Calculated properties

According to mBEEF, Pd2PtV3 in P4/mmm, No. 123 (ε = +2.4% along [110], all other strain components zero) has an average DOS within approximately ±0.2 eV of the Fermi level of 0.772 states/eV per atom.